Calculated properties

Calculations on monoclinic Ca-Rh-Zn-Sn compound Ca2Rh2ZnSn3 (Cm) with r²SCAN yield a density of states at the Fermi level of 0.43 per eV per atom.
With r²SCAN, we obtain for tetragonal MgCa2GeN (P4/mmm) a density of states at the Fermi level of 0.36 per eV per atom.
With r²SCAN, we obtain for rhombohedral In4CuSbS8 (R3m) a density of states at the Fermi level of 0.018 per eV per atom.
With r²SCAN+rVV10, we obtain for orthorhombic barium manganese aluminum telluride Ba2MnAlTe5 (Cmc21) a density of states at the Fermi level of 0.22 per eV per atom.
With r²SCAN, we obtain for orthorhombic scandium silver sulfide Sc4AgS2 (Cmcm) a density of states at the Fermi level of 0.48 per eV per atom.
Calculations on HfIrAl (Pnma) with r²SCAN yield a density of states at the Fermi level of 0.44 per eV per atom.
With r²SCAN+rVV10, we obtain for SrPtBi (I41md) a density of states at the Fermi level of 0.35 per eV per atom.
With r²SCAN, we obtain for rhombohedral La-Rh-Au compound La2Rh3Au (R-3m) a density of states at the Fermi level of 0.65 per eV per atom.
With r²SCAN, we obtain for tetragonal Cr-Pd-Al compound Cr3Pd12Al (P4/mmm) a density of states at the Fermi level of 1.17 per eV per atom.
Calculations on Zn2In2F7 (C2/m) with r²SCAN yield a density of states at the Fermi level of 0.16 per eV per atom.
With r²SCAN+rVV10, we obtain for tetragonal nickel germanide NiGe4 (P4/mmm) a density of states at the Fermi level of 0.36 per eV per atom.
With r²SCAN, we obtain for tetragonal La-Mg-Pt-Ga compound LaMg2PtGa (I4mm) a density of states at the Fermi level of 0.62 per eV per atom.
With r²SCAN, we obtain for Sr2RhAg3Sn4 (P-4m2) a density of states at the Fermi level of 0.48 per eV per atom.
Calculations on cubic Tm-Rh-In compound Tm4RhIn (F-43m) with r²SCAN yield a density of states at the Fermi level of 0.39 per eV per atom.
With r²SCAN, we obtain for orthorhombic Sc-Rh-Sn compound Sc2Rh5Sn (Pbam) a density of states at the Fermi level of 0.70 per eV per atom.
With r²SCAN+rVV10, we obtain for monoclinic Ba-Pt-Bi compound Ba3Pt2Bi7 (P2/m) a density of states at the Fermi level of 0.48 per eV per atom.
Calculations on tetragonal Ca-In-Sn compound Ca2InSn (P4/mmm) with r²SCAN yield a density of states at the Fermi level of 0.45 per eV per atom.
With r²SCAN, we obtain for monoclinic rhodium bismuth antimonide RhBiSb (P21/c) a density of states at the Fermi level of 0.13 per eV per atom.
With r²SCAN, we obtain for monoclinic Pt-In-Ga compound PtIn3Ga (C2/m) a density of states at the Fermi level of 0.36 per eV per atom.
With r²SCAN, we obtain for Y3Ru2Ga4 (C2/m) a density of states at the Fermi level of 0.44 per eV per atom.
With r²SCAN, we obtain for rhombohedral Zn-Ga-Al compound Zn8Ga6Al (R-3) a density of states at the Fermi level of 0.29 per eV per atom.
Calculations on hexagonal dysprosium iron telluride Dy6FeTe2 (P-62m) with r²SCAN+rVV10 yield a density of states at the Fermi level of 0.72 per eV per atom.
With r²SCAN, we obtain for La3AgGa3Ge2 (P-62m) a density of states at the Fermi level of 0.49 per eV per atom.
Calculations on tetragonal Mg-Hf-Pd-Bi compound MgHfPd2Bi2 (I-42d) with r²SCAN yield a density of states at the Fermi level of 0.024 per eV per atom.